Calculated properties

vdW-DF-cx gives InSbTe3 (space group Cm) a cell volume per atom of 31 Å³ per atom.